Computed values

At the HSE06 level, K2(NH3)H2 [Cm] shows a computed energy gap of 4.54 eV.
At the r2SCAN level, Ag13Al2 [P-1] shows a computed energy gap of 0.00 eV.
According to HSE06, CuAuSe3S [P21/m] has a computed energy gap of 0.53 eV.
According to r2SCAN+rVV10, GdScH2Cl4 [P-6m2] has a computed energy gap of 3.41 eV.
At the HSE06 level, CuCm4O7 [C2/m] shows a computed energy gap of 3.21 eV.
According to r2SCAN+U, K4U3NpO12 [Im-3m] has a computed energy gap of 1.85 eV.
At the HSE06 level, NpCl3 [Cmcm] shows a computed energy gap of 3.38 eV.
According to r2SCAN, RhCu8 [I4/mmm] has a computed energy gap of 0.00 eV.
According to HSE06, Ba3Ta2O7 [I4/mmm] has a computed energy gap of 0.00 eV.
At the HSE06 level, Be2V2O7 [C2/c] shows a computed energy gap of 4.39 eV.
According to r2SCAN+rVV10, C6H18SSi2 [C2/c] has a computed energy gap of 5.02 eV.
At the r2SCAN level, Ca2Au4GaAl3 [P-4m2] shows a computed energy gap of 0.00 eV.